| formula | space group | case | functional | remark | result |
|---|---|---|---|---|---|
| Fe3Ge | Pm-3m, #221 | Si on the Fe site, 1 in 24 | rMS-RPBEl | - | DOS near E_F (about ±0.4 eV) 0.666 states/eV per atom; DOS spin polarization near E_F -25.34 %; net magnetic moment of the simulation cell (spin only) 48.09 μB; highest spin magnetic moment among all atomic sites 2.580 μB |
| GaLa3MnS7 | P6_3, #173 | - | TASK | not the ground state | computed energy gap 2.40 eV |
| Ir7Pt | Fm-3m, #225 | neutral vacant Ir site (next to 12 Ir), 32-atom cell, Ir-rich | DFT (LDA) | - | E_form 2.14 eV |
| Ba4N2HBr | R-3m | (11-20) surface, 10.0 Å film | DFT-HSE06 | - | computed energy gap 1.59 eV |
| zircon-type CrLuO4 | - | - | PBEsol+DMFT | - | long-time d-shell moment in the paramagnet (maximum over sites) 0.932 μB; instantaneous d-shell moment (maximum over sites) 1.805 μB; quasi-particle mass in units of the bare band mass 2.064 |
| AlBaGaTe4 | P4/nbm, #125 | (100) facet, 4.2 Å film | DFT-r2SCAN | - | ionization potential 5.45 eV |
| Hf2WTiO8 | Imm2 | (100) surface, 10.0 Å film | DFT-PBEsol | - | surface energy σ 1.15 J/m^2 |
| Co2La6N | C2/m, #12 | (110) facet, 3.7 Å film | DFT-r2SCAN | - | DOS near E_F (about ±0.2 eV) 1.007 states/eV per atom |
| Cd5HgSeTe5 | P3m1 | neutral Cd vacancy (site 4 of 5), 36-atom cell, from the pure elements | MACE-MPA-0 (machine-learned potential) | - | E_form 1.66 eV |
| GeLaMn | P4/nmm, #129 | Sn on the Ge site, 1 in 8 | DFT (LDA) | - | DOS near E_F (about ±0.4 eV) 0.965 states/eV per atom; DOS spin polarization near E_F -25.55 %; net magnetic moment of the simulation cell (spin only) 29.49 μB; highest spin magnetic moment among all atomic sites 3.945 μB |
| Na3BrI2 | Immm | (010) surface, 9.4 Å film | DFT-r2SCAN | - | electron affinity (EA) 1.71 eV |
| Ba2Br2CNP | Cm, #8 | - | DFT-r2SCAN | - | volume per atom 30.7 Å³ per atom |
| MgMnPtRh | F-43m, #216 | (110) facet, 4.3 Å film | DFT-PBEsol | - | average nearest-neighbor distance 2.579 angstrom; slab thickness d between the centres of the outermost atoms 2.901 angstrom; minimum atomic pair distance r_min 2.537 angstrom |
| Rh6ScZr | P4/mmm, #123 | neutral vacant Rh site (site 2 of 2), 32-atom cell, from the pure elements | DFT-r2SCAN | - | E_form 2.17 eV |
| O2Pb | Pnma, #62 | Al on the Pb site, 1 in 8 | PET-OMAD-S (machine-learned potential) | - | energy of substitution -3.08 eV |
| Cs2SrMnBr6 | P-3m1 | (10-10) surface, 20.0 Å film | DFT-PBEsol | - | net magnetic moment μ 0.50 μB per atom |